Computed values

## HfZrO4 [Pc], Mg on Hf's site next to Y on Zr's site, an ordered alloy
PBE0 results
remark: the host may rearrange around Mg_Hf–Y_Zr(0)
(0/-1) thermodynamic transition level above the valence band edge: 1.55 eV

## orthorhombic Y2WO6 [P212121, No. 19], N at the O position (NO), on the 4a site, fractional coordinates 0.18, 0.64, 0.82
r²SCAN with HSE06 band edges results
remark: further charges may be stable
(+3/+2) thermodynamic transition level above the valence band edge: 1.24 eV
(+3/+2) thermodynamic transition level below the conduction band edge: 3.75 eV
(+2/+1) thermodynamic transition level above the valence band edge: 1.73 eV
(+2/+1) thermodynamic transition level below the conduction band edge: 3.25 eV
(+1/0) thermodynamic transition level above the valence band edge: 1.93 eV
(+1/0) thermodynamic transition level below the conduction band edge: 3.06 eV

## cubic BaZrO3, F at the O position (FO)
r²SCAN with HSE06 band edges results
remark: further charges may be stable
(+1/0) thermodynamic transition level above the valence band edge: 4.69 eV
(+1/0) thermodynamic transition level below the conduction band edge: 0.00 eV

## InGa3N4 [P-43m], Ce on In's site
r²SCAN with HSE06 band edges results
remark: further charges may be stable
(+1/0) thermodynamic transition level above the valence band edge: 1.54 eV
(+1/0) thermodynamic transition level below the conduction band edge: 0.61 eV

## Sr2SmSbO6 [P21/c], F on O's site, site 4e at 0.18 0.03 0.27
r²SCAN with HSE06 band edges results
remark: 4f levels left out
(+1/-1) thermodynamic transition level above the valence band edge: 4.17 eV
(+1/-1) thermodynamic transition level below the conduction band edge: 1.46 eV

## Sr3Ga2O6 [I4/mmm], F on O's site, site 8g at 0 0.5 0.08
r²SCAN with HSE06 band edges results
(+1/0) thermodynamic transition level above the valence band edge: 2.83 eV
(+1/0) thermodynamic transition level below the conduction band edge: 0.02 eV

## takedaite (Ca3(BO3)2), Li at the Ca position (LiCa)
HSE results
remark: further charges may be stable
(0/-1) thermodynamic transition level above the valence band edge: 0.79 eV
(0/-1) thermodynamic transition level below the conduction band edge: 5.96 eV

## triclinic C18H15CrNO3 [P-1, No. 2], Cr-site vacancy (VCr)
r²SCAN+rVV10 with HSE06 band edges results
(0/-1) thermodynamic transition level above the valence band edge: 1.62 eV
(0/-1) thermodynamic transition level below the conduction band edge: 2.35 eV
(-1/-2) thermodynamic transition level above the valence band edge: 3.65 eV
(-1/-2) thermodynamic transition level below the conduction band edge: 0.33 eV

## orthorhombic SrSc2O4 [Pnma, No. 62], Li at the Sr position (LiSr)
HSE results
(+1/-1) thermodynamic transition level above the valence band edge: 0.71 eV
(+1/-1) thermodynamic transition level below the conduction band edge: 4.44 eV

## monoclinic KAgHfTe2Se [P21/m, No. 11], Ag-site vacancy (VAg)
r²SCAN+rVV10 with HSE06 band edges results
(0/-1) thermodynamic transition level above the valence band edge: 0.03 eV
(0/-1) thermodynamic transition level below the conduction band edge: 0.59 eV

## delafossite LaCuO2 [R-3m], interstitial O
HSE results
(0/-1) thermodynamic transition level above the valence band edge: 1.84 eV
(0/-1) thermodynamic transition level below the conduction band edge: 2.03 eV
(-1/-2) thermodynamic transition level above the valence band edge: 2.50 eV
(-1/-2) thermodynamic transition level below the conduction band edge: 1.37 eV

## chalcopyrite AgGaSe2, Ga-on-Se antisite (GaSe)
r²SCAN with HSE06 band edges results
remark: further charges may be stable
(+3/+1) thermodynamic transition level above the valence band edge: 0.03 eV
(+3/+1) thermodynamic transition level below the conduction band edge: 1.37 eV
(+1/0) thermodynamic transition level above the valence band edge: 0.81 eV
(+1/0) thermodynamic transition level below the conduction band edge: 0.59 eV
(0/-1) thermodynamic transition level above the valence band edge: 1.12 eV
(0/-1) thermodynamic transition level below the conduction band edge: 0.27 eV

## WO3 [P-421m], O vacancy, site 4e at 0.24 0.74 0.51
DD-RSH-CAM results
remark: further charges may be stable; The perfect crystal gains by a distortion that a defect or a carrier set off in another calculation, so it is probably unstable at 0 K, and these numbers are for the undistorted form
(+2/+1) thermodynamic transition level above the valence band edge: 3.35 eV
(+2/+1) thermodynamic transition level below the conduction band edge: 0.04 eV
(+1/0) thermodynamic transition level above the valence band edge: 3.38 eV
(+1/0) thermodynamic transition level below the conduction band edge: 0.01 eV

## Ru2HfSi [Fm-3m], In on Si's site
HSE results
(0/-1) thermodynamic transition level above the valence band edge: 0.00 eV
(0/-1) thermodynamic transition level below the conduction band edge: 0.84 eV

## h-BN [P63/mmc], Mg on B's site next to Mg on B's site
r²SCAN results
remark: Mg_B–Mg_B can rearrange into a lower defect
(0/-2) thermodynamic transition level above the valence band edge: 2.46 eV

## monoclinic YBS3O12 [C2/c, No. 15], Si at the B position (SiB)
HSE results
(+1/-1) thermodynamic transition level above the valence band edge: 4.34 eV
(+1/-1) thermodynamic transition level below the conduction band edge: 3.22 eV

## orthorhombic BaYCuTe3 [Cmcm, No. 63], Cu-site vacancy (VCu)
DD-RSH-CAM results
(0/-1) thermodynamic transition level above the valence band edge: 0.02 eV
(0/-1) thermodynamic transition level below the conduction band edge: 1.34 eV

## monoclinic ordered MgTe0.5Se0.5 [Cm, No. 8], F at the Te position (FTe), on the 2a site, fractional coordinates 0.43, 0, 0.8
HSE results
(+1/0) thermodynamic transition level above the valence band edge: 2.46 eV
(+1/0) thermodynamic transition level below the conduction band edge: 0.55 eV
(0/-1) thermodynamic transition level above the valence band edge: 2.48 eV
(0/-1) thermodynamic transition level below the conduction band edge: 0.53 eV

## tetradymite-type Sb2Te2Se, N at the Se position (NSe)
HSE results
(0/-1) thermodynamic transition level above the valence band edge: 0.00 eV
(0/-1) thermodynamic transition level below the conduction band edge: 0.35 eV

## orthorhombic ordered ZnTe0.8S0.2 [Imm2, No. 44], N at the S position (NS)
r²SCAN+rVV10 with HSE06 band edges results
(0/-1) thermodynamic transition level above the valence band edge: 0.05 eV
(0/-1) thermodynamic transition level below the conduction band edge: 1.92 eV

## La4SiO8 [Pnma], C on O's site, site 4c at 0.34 0.25 0.76
HSE results
remark: further charges may be stable
(+4/+3) thermodynamic transition level above the valence band edge: 2.45 eV
(+4/+3) thermodynamic transition level below the conduction band edge: 3.25 eV
(+3/+2) thermodynamic transition level above the valence band edge: 2.84 eV
(+3/+2) thermodynamic transition level below the conduction band edge: 2.86 eV
(+2/-1) thermodynamic transition level above the valence band edge: 2.89 eV
(+2/-1) thermodynamic transition level below the conduction band edge: 2.81 eV

## orthorhombic TlLaGeSe4 [Pbca, No. 61], Mg at the La position (MgLa)
HSE results
(+1/-1) thermodynamic transition level above the valence band edge: 0.37 eV
(+1/-1) thermodynamic transition level below the conduction band edge: 1.62 eV

## wakefieldite (YVO4), Y self-interstitial (Y(i))
r²SCAN with HSE06 band edges results
remark: further charges may be stable
(+3/+2) thermodynamic transition level above the valence band edge: 2.75 eV
(+3/+2) thermodynamic transition level below the conduction band edge: 1.74 eV

## In3AlAs4 [P-43m], As vacancy
DD-RSH-CAM results
remark: further charges may be stable
(+3/+1) thermodynamic transition level above the valence band edge: 0.12 eV
(+3/+1) thermodynamic transition level below the conduction band edge: 1.02 eV
(+1/-1) thermodynamic transition level above the valence band edge: 1.01 eV
(+1/-1) thermodynamic transition level below the conduction band edge: 0.13 eV